Calculated properties

crystal & system & method & remark & isotropic hyperfine coupling constant of ¹⁷⁷Hf [MHz] & dipolar ¹⁷⁷Hf hyperfine coupling constant T (A∥ = a$_{iso}$ + 2T) [MHz] \\
\hline
monoclinic hafnium(IV) oxide & complex of hydrogen in an interstitial position and a substitutional tungsten impurity at the hafnium site (H$_{\mathrm{i}}$–W$_{\mathrm{Hf}}$), charge +1, spin 1, about C1 symmetry, nucleus: Hf with 7 O at 2.04 to 2.25 Å, 3.36 Å from the atom with the most spin, the higher in isotropic coupling's size of 2 such & DD-PBE0 on HSE06 geometries & hardly checked against measurements for such a metal; the isotropic part lacks core polarization & 9.66 & 0.34 \\